{"compound": "Li3CeSc2Te6", "space_group": "#12", "method": "r²SCAN+rVV10", "field gradient Vzz (Sc) [×10²¹ V/m²]": -0.37, "field gradient's asymmetry (Sc)": 0.28, "quadrupole coupling size (Sc) [MHz]": 1.99, "highest NQR line (Sc) [MHz]": 0.423}
{"compound": "SnNb2Te4", "space_group": "#14", "method": "r²SCAN+rVV10", "shear modulus [GPa]": 23.1, "Young's modulus [GPa]": 57.6, "Poisson ratio": 0.24, "density [g/cm³]": 6.89, "hydrostatic bulk modulus [GPa]": 28.0, "universal anisotropy index": 6.1}
{"compound": "YVF7", "space_group": "#14", "method": "r²SCAN+U", "elastic constant (C11) [GPa]": 96.0, "elastic constant (C12) [GPa]": 27.1, "elastic constant (C13) [GPa]": 42.9, "elastic constant (C22) [GPa]": 81.8, "elastic constant (C23) [GPa]": 41.4, "elastic constant (C33) [GPa]": 96.6}
{"compound": "Cs2KAsO4", "space_group": "#11", "method": "r²SCAN", "quadrupole coupling size (As) [MHz]": 13.3, "highest NQR line (As) [MHz]": 6.79}
{"compound": "LuSeI", "space_group": "#59", "method": "r²SCAN+rVV10", "field gradient Vzz (I) [×10²¹ V/m²]": -15.5, "field gradient's asymmetry (I)": 0.14, "quadrupole coupling size (I) [MHz]": 259, "highest NQR line (I) [MHz]": 77.3}
{"compound": "Pd2AsTe", "space_group": "#14", "method": "HSE06", "calculated band gap [eV]": 0.00}
{"compound": "NaSr4Sb3O12", "space_group": "#14", "method": "r²SCAN", "distance to the next valence band [eV]": 0.00}
{"compound": "Co3C", "space_group": "#62", "method": "r²SCAN", "electrons per atom (filled shells, Co 3d)": 7.7, "band centre from the Fermi level (filled shells, Co 3d) [eV]": -2.76, "electrons per atom (filled shells, C 2p)": 3.5, "band centre from the Fermi level (filled shells, C 2p) [eV]": -6.16}
{"compound": "AgTaMoO6", "space_group": "#163", "method": "r²SCAN shifted to the HSE06 gap", "refractive index at long wavelengths": 2.52, "electronic permittivity": 6.33, "refractive index at 589 nm": 2.88, "birefringence at long wavelengths": 0.086, "birefringence at 589 nm": 0.029, "onset of direct absorption at 1 per μm [eV]": 2.31}
{"compound": "Ac2HgO2S2", "space_group": "#164", "method": "HSE06", "calculated band gap [eV]": 2.88}
{"compound": "BaPtZn", "space_group": "#194", "method": "r²SCAN", "unscreened plasma energy of free electrons [eV]": 4.07, "least unscreened plasma energy over polarisations [eV]": 3.40, "lowest plasmon [eV]": 6.36, "plasmonic quality −ε1/ε2 at 633 nm": 0.19, "sunlight absorbed by an opaque piece [%]": 48, "daylight through a 10 nm film [%]": 38}
{"compound": "ZrPt5Au2", "space_group": "#69", "method": "r²SCAN", "resistivity times mean free path along worst axis [×10⁻¹⁶ Ω m²]": 29.7}
{"compound": "Ag8Zn2In", "space_group": "#12", "method": "r²SCAN", "colour CIELAB (L*)": 90, "colour CIELAB (a*)": 4, "colour CIELAB (b*)": 7, "colour CIELAB (C*)": 8}
{"compound": "CaPdGa5", "space_group": "#123", "method": "r²SCAN", "permittivity at 633 nm (ε1)": -15, "permittivity at 633 nm (ε2)": 29}
{"compound": "Sc6SnSe3S2", "space_group": "#12", "system": "recoil-free γ-ray resonance absorption by tin-119", "method": "r²SCAN", "isomer shift against CaSnO3 or SnO2 (Sn) [mm/s]": 1.95, "quadrupole splitting (Sn) [mm/s]": 0.47, "field gradient Vzz (Sn) [×10²¹ V/m²]": -5.08, "field gradient's asymmetry (Sn)": 0.86}
{"compound": "Ca3ZnGa2", "space_group": "#123", "method": "r²SCAN", "remark": "metallic, and in good metals electrons carry most of the heat", "bulk over shear modulus": 1.47, "longitudinal sound speed [km/s]": 4.56, "transverse sound speed [km/s]": 2.72, "mean sound speed [km/s]": 3.01, "Debye temperature [K]": 309, "minimum lattice thermal conductivity [W/(m K)]": 0.66}
{"compound": "PbBi2Nb2O9", "space_group": "#139", "method": "r²SCAN", "electron mass (in the ab plane) [m_e]": 0.32}
{"compound": "β′-AgZn", "space_group": "#221", "method": "r²SCAN", "interband ε2 (3 eV)": 11, "interband ε2 (5 eV)": 3.1}
{"compound": "SrPdAuAl2", "space_group": "P4/nmm", "method": "r²SCAN", "mean Bader basin volume (Sr) [Å³]": 18.5, "mean Bader basin volume (Pd) [Å³]": 33.6, "mean Bader basin volume (Au) [Å³]": 29.5, "mean Bader basin volume (Al) [Å³]": 11.1}
{"compound": "BaAu", "space_group": "Fm-3m", "method": "r²SCAN", "plasma frequency [eV]": 4.28, "rms Fermi velocity [×10⁵ m/s]": 6.35, "resistivity times mean free path [×10⁻¹⁶ Ω m²]": 17.7}
{"compound": "YMg2Pt3", "space_group": "#123", "method": "r²SCAN", "states at the Fermi level per eV per atom of its element (Y 4d)": 0.36, "states at the Fermi level per eV per atom of its element (Pt 5d)": 0.14}
{"compound": "Sr3Ga4Sn2", "space_group": "#12", "method": "r²SCAN", "volume [Å³ per atom]": 27.7}
{"compound": "Sr2HfZrO6", "space_group": "Fm-3m", "method": "r²SCAN", "mean Bader basin volume (Sr) [Å³]": 17.4, "mean Bader basin volume (Hf) [Å³]": 9.5, "mean Bader basin volume (Zr) [Å³]": 9.6, "mean Bader basin volume (O) [Å³]": 14.5}
{"compound": "Pd6GaGe", "space_group": "#121", "method": "r²SCAN", "interband ε2 (0.5 eV)": 44, "interband ε2 (0.75 eV)": 29, "interband ε2 (1 eV)": 41, "interband ε2 (1.25 eV)": 45, "interband ε2 (1.5 eV)": 32, "interband ε2 (2 eV)": 24}
{"compound": "La10Ga3Te3", "space_group": "#189", "method": "r²SCAN", "electrons per atom (filled shells, Ga 4p)": 2.3, "band centre from the Fermi level (filled shells, Ga 4p) [eV]": -0.86, "electrons per atom (filled shells, Te 5s)": 1.6, "band centre from the Fermi level (filled shells, Te 5s) [eV]": -12.03, "electrons per atom (filled shells, Te 5p)": 4.2, "band centre from the Fermi level (filled shells, Te 5p) [eV]": -3.90}
{"compound": "Zr5O2", "space_group": "#15", "method": "r²SCAN", "reflectance (450 nm) [%]": 49, "reflectance (550 nm) [%]": 50, "reflectance (633 nm) [%]": 50, "reflectance (650 nm) [%]": 50}
{"compound": "Sn3Se2S2", "space_group": "#12", "method": "r²SCAN+rVV10", "field gradient Vzz (Se) [×10²¹ V/m²]": 12.5, "field gradient's asymmetry (Se)": 0.14, "field gradient Vzz (S) [×10²¹ V/m²]": -4.73, "field gradient's asymmetry (S)": 0.78, "quadrupole coupling size (S) [MHz]": 7.93, "highest NQR line (S) [MHz]": 4.35}
{"compound": "Sc2Pd9Ag", "space_group": "#123", "method": "r²SCAN", "wavelength (dip in reflectance) [nm]": 670, "reflectance (dip in reflectance) [%]": 47}
{"compound": "Cs2LiYF6", "space_group": "#225", "method": "r²SCAN shifted to the HSE06 gap", "onset of direct absorption at 10 per μm [eV]": 9.97, "direct absorption at 589 nm [per μm]": 0.00, "efficiency of an ideal solar cell 0.5 μm thick by direct absorption [%]": 0.0}
{"compound": "C26H36Cd2N2S6", "space_group": "#2", "method": "r²SCAN+rVV10", "nearest neighbours (H–C) [Å]": 1.08, "nearest neighbours (C–C) [Å]": 1.39, "nearest neighbours (N–C) [Å]": 1.49, "nearest neighbours (C–S) [Å]": 1.76, "nearest neighbours (Cd–S) [Å]": 2.50}
{"compound": "BaLaCuSe3", "space_group": "#63", "method": "r²SCAN+rVV10", "bulk over shear modulus": 2.45, "longitudinal sound speed [km/s]": 3.54, "transverse sound speed [km/s]": 1.82, "mean sound speed [km/s]": 2.04, "Debye temperature [K]": 201, "minimum lattice thermal conductivity [W/(m K)]": 0.44}
{"compound": "La3B2N5", "space_group": "#14", "method": "r²SCAN", "bulk over shear modulus": 1.84, "longitudinal sound speed [km/s]": 6.05, "transverse sound speed [km/s]": 3.39, "mean sound speed [km/s]": 3.78, "Debye temperature [K]": 470, "minimum lattice thermal conductivity [W/(m K)]": 1.2}